DFT results

Al1 In3 N3 P1 (P3m1) | HSE06 | volume 16.5 Å³/atom
Al2 As1 Ga3 N4 (Cm) | PBEsol | density of states within about 0.2 eV of the Fermi level 0.049 states/eV per atom
Ba3Mg2CdO6 (C2) | rSCAN (remark: doubtful: it includes the strain energy of another functional's geometry) | energy of mixing from BaMgO2 and BaCdO2 in the P3121 structure 0.807 meV/atom
Si2Cl (R-3m) | r²SCAN+rVV10 (remark: doubtful: two programs disagree under rev-vdW-DF2) | lattice thermal conductivity along the c axis at 300 K 1.065 W/(m K)
Ag2In intermetallic (C2/m), cell parameters taken from Mg2In | r²SCAN (remark: doubtful) | mean Fermi velocity 11.57 10⁵ m/s
lead tin sulfide (Pb3SnS4) (P4/mmm) | PBEsol (remark: without LO-TO splitting) | highest zone-center phonon frequency 223 cm-1
magnesium dicarbide (P42/mnm), +0.8% isotropic strain within the (110) plane | HSE06 | calculated smallest direct gap 4.071 eV
palladium copper antimonide (PdCuSb2) (P-3m1) | WC | density of states within about 0.2 eV of the Fermi level 0.401 states/eV per atom | mean Fermi velocity 7.791 10⁵ m/s